Calculated properties

substrate-free HfO₂ film with a thickness of 8 cation layers, cut parallel to the (110) plane of the polar Pca21 crystal, c is the polar axis, O adatoms bound as peroxide, 3 per 36 Å² on each surface by r2SCAN+rVV10 (remark: not checked against measurements) → mean M–(μ_3-O) bond distance on the face with the lower vacuum energy level 2.05 Å, mean Bader charge on O atoms coordinated by 3 cations on the lower-vacuum-level face -1.29 e, mean bond length of peroxide O bound to 1 cation (at the face with the lower vacuum level) 2.05 Å, mean Bader charge of peroxide O bound to 1 cation (at the face with the lower vacuum level) -0.51 e, mean bond length of peroxide O bound to 2 cations (at the face with the lower vacuum level) 2.19 Å, mean Bader charge of peroxide O bound to 2 cations (at the face with the lower vacuum level) -0.66 e